Computed values

Task: estimate the r2SCAN+U result for NiPdGaF6 (space group C2/c).
Answer: elastic stiffness C11 121 GPa, elastic stiffness C12 68.5 GPa, elastic stiffness C13 44.4 GPa, elastic stiffness C22 106 GPa, elastic stiffness C23 36.7 GPa and elastic stiffness C33 52.9 GPa

Q: What does DFT (r2SCAN) give for Ag4 Ba2 Ga3 Zn1 (space group P-4m2) (remark: elastically unstable)?
A: The elastic stiffness C11 is 88.4 GPa, the elastic stiffness C12 is 24.2 GPa, the elastic stiffness C13 is 50.5 GPa, the elastic stiffness C33 is 61.9 GPa, the elastic stiffness C44 is 15.4 GPa and the elastic stiffness C66 is -0.8 GPa.

Q: What does DFT (r2SCAN) give for ordered AuIn0.5Al1.5 (space group P-4m2)?
A: The elastic stiffness C11 is 161 GPa, the elastic stiffness C12 is 70.1 GPa, the elastic stiffness C13 is 90.1 GPa, the elastic stiffness C33 is 144 GPa, the elastic stiffness C44 is 43.6 GPa and the elastic stiffness C66 is 28.5 GPa.

Q: What does DFT (r2SCAN) give for Pt3 Zn5 (space group Cmmm)?
A: The elastic stiffness C11 is 233 GPa, the elastic stiffness C12 is 145 GPa, the elastic stiffness C13 is 143 GPa, the elastic stiffness C22 is 229 GPa, the elastic stiffness C23 is 128 GPa and the elastic stiffness C33 is 235 GPa.

Task: estimate the r2SCAN+rVV10 result for Ba1 Cd1 Sb2 Sr1 (space group Cmc2_1).
Answer: elastic stiffness C44 15.4 GPa, elastic stiffness C55 26.4 GPa and elastic stiffness C66 35.2 GPa

Task: estimate the DFT (r2SCAN) result for Er1 Fe6 Ge6 (space group P6/mmm).
Answer: elastic stiffness C11 244 GPa, elastic stiffness C12 70.2 GPa, elastic stiffness C13 55.0 GPa, elastic stiffness C33 328 GPa and elastic stiffness C44 66.0 GPa

Task: estimate the r2SCAN+rVV10 result for C18H16N2 (space group P-1).
Answer: elastic stiffness C11 23.7 GPa, elastic stiffness C12 4.6 GPa, elastic stiffness C13 14.5 GPa, elastic stiffness C22 25.9 GPa, elastic stiffness C23 9.7 GPa and elastic stiffness C33 24.3 GPa

Q: What does r2SCAN+U give for F6 V1 W1 (space group R-3)?
A: The elastic stiffness C11 is 45.5 GPa, the elastic stiffness C12 is 0.3 GPa, the elastic stiffness C13 is 26.7 GPa, the elastic stiffness C33 is 77.6 GPa, the elastic stiffness C44 is 39.6 GPa and the elastic stiffness C14 is -20.5 GPa.

Q: What does DFT (r2SCAN) give for CdSeO4·H2O (space group P2_1/c)?
A: The elastic stiffness C44 is 28.6 GPa, the elastic stiffness C55 is 27.8 GPa, the elastic stiffness C66 is 13.0 GPa, the elastic stiffness C15 is 22.1 GPa, the elastic stiffness C25 is 2.3 GPa and the elastic stiffness C35 is 11.8 GPa.

Q: What does DFT (r2SCAN) give for Ag5 Al7 La1 (space group Imm2)?
A: The elastic stiffness C44 is 51.2 GPa, the elastic stiffness C55 is 56.3 GPa and the elastic stiffness C66 is 55.0 GPa.

Q: What does DFT (r2SCAN) give for Ca5 La1 Mg4 (space group P4/mmm)?
A: The elastic stiffness C11 is 35.5 GPa, the elastic stiffness C12 is 18.5 GPa, the elastic stiffness C13 is 20.0 GPa, the elastic stiffness C33 is 32.7 GPa, the elastic stiffness C44 is 24.3 GPa and the elastic stiffness C66 is 24.6 GPa.

Task: estimate the r2SCAN+rVV10 result for kurnakovite (MgB3O3(OH)5·5H2O).
Answer: elastic stiffness C44 15.4 GPa, elastic stiffness C55 21.4 GPa, elastic stiffness C66 18.6 GPa, elastic stiffness C14 0.8 GPa, elastic stiffness C15 0.8 GPa and elastic stiffness C16 -2.1 GPa

Q: What does DFT (r2SCAN) give for Ga5 P3 S1 Se2 (space group Pmm2)?
A: The elastic stiffness C11 is 135 GPa, the elastic stiffness C12 is 15.0 GPa, the elastic stiffness C13 is 38.8 GPa, the elastic stiffness C22 is 136 GPa, the elastic stiffness C23 is 38.8 GPa and the elastic stiffness C33 is 93.3 GPa.

Task: estimate the DFT (r2SCAN) result for Al1 Sc1 Zn4 (space group C2/m).
Answer: elastic stiffness C44 12.0 GPa, elastic stiffness C55 33.9 GPa, elastic stiffness C66 63.4 GPa, elastic stiffness C15 24.8 GPa, elastic stiffness C25 2.9 GPa and elastic stiffness C35 -11.9 GPa

Q: What does DFT (r2SCAN) give for monoclinic Nb12WO33?
A: The elastic stiffness C11 is 294 GPa, the elastic stiffness C12 is 128 GPa, the elastic stiffness C13 is 80.9 GPa, the elastic stiffness C22 is 293 GPa, the elastic stiffness C23 is 111 GPa and the elastic stiffness C33 is 304 GPa.

Q: What does DFT (r2SCAN) give for Ti3Ni2Pd2As4 (space group Pm)?
A: The elastic stiffness C11 is 193 GPa, the elastic stiffness C12 is 107 GPa, the elastic stiffness C13 is 98.5 GPa, the elastic stiffness C22 is 214 GPa, the elastic stiffness C23 is 118 GPa and the elastic stiffness C33 is 261 GPa.